Calculated properties

monoclinic hafnium oxide (space group P21/c), Li in an interstitial position, charge +1 by DFT-HSE06 (remark: rough, as an atom is too loosely held to be harmonic) => stretching force constant between Li and O (the nearest O) 4.7 eV/Å², stretching force constant between Li and O (the 2nd nearest O) 2.9 eV/Å², stretching force constant between Li and O (the 3rd nearest O) 0.0 eV/Å², stretching force constant between Li and O (the 4th to 5th nearest O) -0.6 eV/Å², stretching force constant between Li and Hf (the nearest Hf) 5.9 eV/Å², stretching force constant between Li and Hf (the 2nd nearest Hf) 4.6 eV/Å²
Mg and Mo co-doped wurtzite GaN (25% and 8.33% of cation sites, respectively), stress-free, one quasi-random Ga32Mg12Mo4N48 cell by DFT-HSE06 (remark: not checked against measurements) => static permittivity perpendicular to c (at fixed strain) 11.64, static permittivity along c (at fixed strain) 12.89
parallel-stacked 4-layer MoS2 with an AbA BcB AbA BcB sequence, sites lettered from the bottom, anions in capitals, doped by two symmetric gates, carriers at 300 K, atoms held fixed by DFT (LDA) (remark: not checked against measurements) => share of the carriers on layer 1 from the bottom with 3×10¹³ holes per cm² 0.14, share of the carriers on layer 2 from the bottom with 3×10¹³ holes per cm² 0.38, share of the carriers on layer 3 from the bottom with 3×10¹³ holes per cm² 0.33, share of the carriers on layer 4 from the bottom with 3×10¹³ holes per cm² 0.15, share of the carriers on layer 1 from the bottom with 1×10¹³ holes per cm² 0.12, share of the carriers on layer 2 from the bottom with 1×10¹³ holes per cm² 0.42
amorphous SiO2 with 4.1 OH per nm², C atom (in a molecule with no bond to the surface; bonded to 3 H and C; 2.9 Å above the adsorbate-free surface's top heavy atom) of intact adsorbed (3-aminopropyl)triethoxysilane, coverage 0.69 per nm² by HSE06 ΔSCF on r²SCAN+rVV10 geometries (remark: its lab check passed, but had no case like this; one small patch, and a learned potential made the glass; the surface is metastable, as it has a lower form) => core-level C 1s binding energy (from the vacuum level of the adsorbate-free surface, calibrated to one measured line) 291.21 eV
adsorbed O atom on the Nb(110) surface, 1.6 O atoms/nm², most stable site by rev-vdW-DF2 (remark: this method missed its lab check on pure metals) => adsorption energy (O taken from gaseous H2O minus H2, negative if exothermic) -2.49 eV
monoclinic HfO2 (P21/c) with uncompensated O vacancies on 1.56% of O sites, clamped to the polar phase's (001) plane at -2% biaxial strain, in its own lowest orientation, Hf32O63 cell by r²SCAN+rVV10 => mean Born effective charge of Hf 5.11 e, mean Born effective charge of O -2.60 e
HCl/Y2O3(111) (bixbyite phase, coverage 4.6 nm⁻², clean starting surface), 1.94 nm² cell by r²SCAN+rVV10 (remark: a rebuilt layer, which a real surface needn't reach; from a provisional projection) => mean H-O ICOHP (added H bonded to 1 O) -9.20 eV, mean H-O bond order ICOBI (added H bonded to 1 O) 0.78
interstitial B at the Σ3 (112)[1-10] symmetric tilt grain boundary in CsCl-type NiAl, 1.24 solute atoms per nm² by LAK + Landauer transport (remark: the same calculation in r2SCAN missed its lab check on pure metals' clean boundaries; may not be converged) => specific resistance added to the clean boundary's 0.104 fΩ m², specific resistance 0.410 fΩ m², mean electron reflection probability 30.0 %, Landauer conductance per area 0.7317 ×10¹⁵ S/m²
Pca2₁ Hf0.5Zr0.5O2 with 6.25% Ge on the cation sites, (111) film at +2% biaxial strain, one quasi-random Hf15Zr15Ge2O64 cell, single domain, axis 1 the long one and 3 along the polarization as counted from fluorite by r²SCAN+rVV10 (remark: not checked against measurements) => piezoelectric constant e31 -3.59 C/m², piezoelectric constant e32 -2.26 C/m², piezoelectric constant e15 -0.63 C/m², piezoelectric constant e24 0.75 C/m²
elementary step cyclo[C(CH3)(NCH3)N(CH3)SiH]* → cyclo[C(CH3)(NCH3)N(CH3)Si]* + H* on the Ir(111) surface by r²SCAN+rVV10//rev-vdW-DF2 (remark: not checked against measurements; a bond is so stretched that an adsorbate may be little more than its pieces) => reaction energy (each species adsorbed separately) -0.88 eV
Sc-doped polar orthorhombic Hf0.5Zr0.5O2 (Pca2₁) with Sc on 12.5% of cation sites and charge-compensating vacancies on 3.12% of O sites, (001) film at 0% biaxial strain, one quasi-random Hf14Zr14Sc4O62 cell by r²SCAN+rVV10 => density 7.678 g/cm³, effective polar phonon frequency 272 cm-1
gas-phase dissociation SiMe(OH)2 → SiMe(OH) + OH by PBE0-D3(BJ)//ωB97X-D3(BJ) (remark: not checked against measurements) => bond dissociation energy at 0 K 3.96 eV